At the GFN1-xTB (tight binding) level, ordered Ga0.5Al0.5P (P-4m2, tetragonal) (+1% biaxial strain in the (001) plane) shows an energy relative to the unstrained cell of 1.433 meV/atom and a mean in-plane stress, positive in tension of 1.023 GPa.